ωB97M-V//ωB97X-D3(BJ) run on gas-phase dissociation GaCpMe⁺ → GaMe⁺ + Cp (remark: not checked against measurements) finished: E_diss at 0 K = 3.66 eV
r2SCAN on r2SCAN+rVV10 geometries run on clean GaN(10-10), N atom (in C2H6N; bonded to 2 C, and to 2 Ga of the surface) of the adsorbed product of the step Hf(NMe2)4 → Hf(NMe2)3* + NMe2*, surface concentration Γ = 1.01 nm⁻² (remark: the product may have lower forms) finished: N Bader charge (ground state) = -1.25 e, QTAIM charge of N in the presence of the core hole, including the hole's charge = -1.20 e, ΔN_Bader of the adsorbate (core-hole state minus ground state, overestimates charge transfer) = 0.36
ωB97M-V//ωB97X-D3(BJ) run on gas-phase dissociation BH2(OSiMe3) → BH2 + OSiMe3 (remark: not checked against measurements) finished: D_0 = 6.58 eV
DFT (LDA) run on WSe2 (3 layers, stacking AbA/BaB/AbA), stacking order: bottom → top, anions: uppercase (remark: not checked against measurements; the LDA lacks long-range dispersion) finished: E_b per interface = 13.48 meV Å⁻²
r2SCAN-D4//ωB97X-D3(BJ) run on the gas-phase dissociative electron attachment e⁻ + NiCp2 → NiCp + Cp⁻ (remark: not checked against measurements) finished: 0 K thermochemical limit for the reaction = 2.12 eV
DFT (r2SCAN) run on InGaZnO4 in a low-density amorphous state at 5.24 g/cm³, Ga atom (bonded to 5 O; to 4 O without the defect; 3.01 Å from the defect) at interstitial H (charge -1; as a hydroxyl; nearest metals In at 2.6 Å, Zn at 2.6 Å, Ga at 3.0 Å, Ga at 3.0 Å and Ga at 3.1 Å) (remark: such values missed their lab check; a learned potential made the glass; metals trap two of the electrons, and in HSE06 such forms are almost never as stable as charge +1) finished: C_Q(⁷¹Ga) = -23.8 MHz, EFG tensor asymmetry = 0.41
hybrid DFT (HSE06) run on vacant O site near the boundary between non-crystalline HfO2 and non-crystalline InGaZn4O7, site in the amorphous HfO2 film, 1.0 Å off interface 1, bonds to 2 hafnium and 1 zinc (remark: one site in one model; the defect moves or rebonds away from this site) finished: total spin magnetisation in charge state +2 = 0.00 μ_B, minimum Zn-Hf distance across the vacancy (q = +2) = 3.31 Å
DFT-PBEsol run on IrAl (space group Pm-3m), randomly placed Ir vacancies, 2.8 per 100 lattice sites, or 6% of the Ir sites finished: shortest Ir–Ir distance = 2.92 Å, d_min(Ir–Al) = 2.52 Å, shortest Al–Al distance = 2.71 Å
LC-ωPBE-D3(BJ)/SMD//B3LYP-D4 run on cleavage of the Si–O bond by aqueous HF2⁻ in the Si(OH)2F-OSiH3 cluster model of SiO2, plus 3 explicit H2O, etchant conc. 1 M, proceeding associatively (remark: this method missed its lab check; the change with temperature is unreliable) finished: decadic logarithm of the Eyring–Polanyi rate per bond in s⁻¹ at 80 °C with etchant at 1 mol dm⁻³ = 4.4
r2SCAN+rVV10 run on one Zr atom on free-standing monolayer 1H-MoS2 with a vacancy of one Mo and all its six S neighbours (remark: this method missed its lab check; the saddle is unconfirmed; may not be converged; the empty opening is metastable) finished: energy of the transition state for crossing the sheet, with the free atom as zero = -8.17 eV, energy at the through-sheet saddle point with respect to bulk zirconium = -2.21 eV, saddle-point energy for permeation through the sheet, relative to an adatom on the pristine sheet = -5.21 eV
RPBE on r2SCAN geometries run on W2N (space group I41/amd), Ta migration by the interstitial mechanism (remark: not checked against measurements; the host's order may not be its lowest) finished: energy of the true interstitial relative to the lowest-energy configuration, in which it occupies a host site = 1.12 eV
optB88-vdW//r2SCAN+rVV10 run on bare Cu(111) surface, reaction Hf(NMe2)4 → Hf(NMe2)3* + NMe2* (Hf(NMe2)4 = tetrakis(dimethylamido)hafnium) at a full inhibitor layer of hexafluoroacetylacetone (enol) (bound by Hhfac → C5HO2F6* + ½ H2; 2.7 per nm²), 1.48 nm² of surface per supercell (remark: not checked against measurements; the inhibitors move aside, over an unknown barrier) finished: adsorbed-product state energy with respect to the isolated reactants = 0.83 eV
HISS run on beta-silicon nitride, substitutional boron impurity at the silicon site, spin state with total moment 1 μB for defect charge 0 and 0 μB for defect charge -1 (remark: from an extrapolated curve; such barriers missed their lab check, and real ones can be far lower) finished: hole capture barrier E_b (classical, CCD, initial charge state q = -1) = 0.03 eV
PBE0-D3(BJ)/SMD//B3LYP-D4 run on F⁻ attack on a Si(NH2)3-N(CH3)2 cluster representing SiCN with Si–N bond rupture in aqueous medium, plus 3 explicit H2O, etchant conc. 1 M, proceeding associatively (remark: this method missed its lab check; ωB97M-V's Si-N barriers are far below those from measured etch rates) finished: largest free energy barrier at 25 °C measured from the reactants or any preceding minimum = 74.3 kJ mol⁻¹, decadic logarithm of the Eyring–Polanyi rate per bond in s⁻¹ at 25 °C with etchant at 1 mol dm⁻³ = -0.2
detailed balance with unit sticking on optB88-vdW//rev-vdW-DF2 run on CH2CO adsorbed on RhSi(011) (MnP type, b < a < c setting) with Si termination (remark: the same calculation in rev-vdW-DF2 missed its lab check on binding energies) finished: base-10 logarithm of the desorption rate constant in s⁻¹ at 200 °C = 1.7, base-10 logarithm of the desorption rate constant in s⁻¹ at 300 °C = 4.6, base-10 logarithm of the desorption rate constant in s⁻¹ at 400 °C = 6.6
DFT (r2SCAN) run on silicon-I, zinc-boron pair (Zn_Si–B_Si), lowest-energy configuration for each charge state finished: algebraically smallest eigenvalue of P_ij, the elastic dipole tensor, in the -1 charge state with E_F at the valence-band edge (positive if the crystal expands) = -9.5 eV, P_2 (principal elastic dipole components ordered P_1 ≤ P_2 ≤ P_3, positive = expansive), q = -1, E_F = E_VBM = -3.5 eV, largest elastic dipole eigenvalue at charge -1, Fermi energy at the valence-band maximum (positive if the lattice expands) = -3.5 eV